## Si(100)-(2×1):Br with one Br per dimer Si atom, one impact of a neutral 50 eV Ar atom, impact at θi = 75°, aimed 1.18 Å off Br lying 2.1 Å above the top and 0.66 Å off Br lying 2.1 Å above the top, slab held at 0 K, depths counted downward from the highest host atom, negative above it
r2SCAN molecular dynamics results
remark: one trajectory, not a mean
distance from the impinging particle to its closest neighbor after 0.8 fs of simulation time: 3.92 Å
distance from the impinging particle to its closest neighbor after 5 fs of simulation time: 3.77 Å
distance from the impinging particle to its closest neighbor after 9.2 fs of simulation time: 3.72 Å
distance from the impinging particle to its closest neighbor after 13.4 fs of simulation time: 3.79 Å
distance from the impinging particle to its closest neighbor after 17.6 fs of simulation time: 3.80 Å
distance from the impinging particle to its closest neighbor after 21.7 fs of simulation time: 3.45 Å

## hydroxylated α-Al2O3(0001), with 15.3 bridging OH per nm², one impact of a neutral 25 eV Ar atom, incident along the normal, on a line that passes 1.44 Å from H 0.8 Å above the top and 0.95 Å from O at the top, slab at 0 K, depths below the host's highest atom, negative above it
r2SCAN molecular dynamics results
remark: one trajectory, not a mean
distance from the impinging particle to its closest neighbor after 1.2 fs of simulation time: 2.98 Å
distance from the impinging particle to its closest neighbor after 7.1 fs of simulation time: 2.43 Å
distance from the impinging particle to its closest neighbor after 13 fs of simulation time: 1.99 Å
distance from the impinging particle to its closest neighbor after 19 fs of simulation time: 1.88 Å
distance from the impinging particle to its closest neighbor after 22.8 fs of simulation time: 1.76 Å
distance from the impinging particle to its closest neighbor after 26.9 fs of simulation time: 1.70 Å

## α-quartz SiO2(0001) with 9.7 geminal silanols per nm², after 9.7 exchanges per nm² of OH for F, one impact of a neutral 50 eV Ar atom, incident along the normal, aimed at a point 0.1 Å from the highest Si atom, on a line that passes 0.91 Å from F 1.3 Å above the top and 0.10 Å from Si at the top, slab at 0 K, depths below the host's highest atom, negative above it
r2SCAN molecular dynamics results
remark: one trajectory, not a mean
distance from the impinging particle to its closest neighbor after 0.8 fs of simulation time: 3.25 Å
distance from the impinging particle to its closest neighbor after 5 fs of simulation time: 2.63 Å
distance from the impinging particle to its closest neighbor after 9.2 fs of simulation time: 2.05 Å
distance from the impinging particle to its closest neighbor after 13.4 fs of simulation time: 1.59 Å
distance from the impinging particle to its closest neighbor after 19 fs of simulation time: 1.65 Å
distance from the impinging particle to its closest neighbor after 24.9 fs of simulation time: 1.55 Å